{"formula": "MgHf2ZrC2N2", "sg": "I4/mmm", "xc": "DFT-r2SCAN", "E_f [eV per atom]": -1.30}
{"formula": "Y2MnIr2", "sg": "Immm", "xc": "DFT-r2SCAN", "E_f [eV per atom]": -0.79}
{"formula": "MgNiTi4O10", "sg": "Pmma", "xc": "DFT-HSE06", "E_f [eV per atom]": -2.95}
{"formula": "Ge2Se3S", "sg": "I4_1/acd", "xc": "r²SCAN+rVV10", "E_f [eV per atom]": -0.31}
{"formula": "AgCuAuTaTe4", "sg": "P-42m", "xc": "r²SCAN+rVV10", "E_f [eV per atom]": -0.23}
{"formula": "antipolar orthorhombic zirconium(IV) oxide", "xc": "DFT-r2SCAN", "E_f [eV per atom]": -3.73, "experiment": "ZrO2 (α, monoclinic, P21/c): formation enthalpy -263.04 kcal/mol (single crystal, 298.15 K)"}
{"formula": "Ni3Pd13", "sg": "Amm2", "xc": "DFT-r2SCAN", "E_f [eV per atom]": 0.00}
{"formula": "MnFe3N", "sg": "Pm-3m", "xc": "DFT-r2SCAN", "E_f [eV per atom]": -0.08}
{"formula": "Zr8C4N4H", "sg": "Imm2", "case": "no spin", "xc": "DFT-r2SCAN", "E_f [eV per atom]": -1.34}
{"formula": "LaBiSe3", "sg": "P21/m", "xc": "r²SCAN+D4", "E_f [eV per atom]": -1.29}
{"formula": "Li2MgSiTe2Se2", "sg": "Pc", "xc": "DFT-r2SCAN", "E_f [eV per atom]": -0.94}
{"formula": "LuO(OH)", "sg": "I4/m", "xc": "DFT-r2SCAN", "E_f [eV per atom]": -2.77}
{"formula": "ferric selenate (Fe2(SeO4)3)", "sg": "R-3", "xc": "r²SCAN+U", "E_f [eV per atom]": -1.02}
{"formula": "Y2Sc4WN8", "sg": "Cm", "xc": "DFT-r2SCAN", "E_f [eV per atom]": -1.71}
{"formula": "calcium metavanadate (CaV2O6)", "sg": "R-3", "xc": "DFT-r2SCAN", "E_f [eV per atom]": -2.72, "experiment": "CaV2O6 (C2/m): formation enthalpy -2330 kJ/mol (298 K)"}
{"formula": "ZrTa2", "sg": "P6_3/mmc", "xc": "DFT-r2SCAN", "E_f [eV per atom]": 0.06}